Simulation summary

Within HSE06 hybrid DFT, a neutral Ag-on-In antisite (site 1 of 2) in Ag12In3Sn in Fmmm (32-atom cell, from the pure elements) (remark: doubtful: it includes the strain energy of another functional's geometry) is found to have a ΔEf of 0.13 eV.